First-principles data

- zinc metastannate, isolated sheet, two monolayers in the same orientation, oxygen above oxygen: r2SCAN+D3(BJ) (remark: doubtful) WF 5.45 eV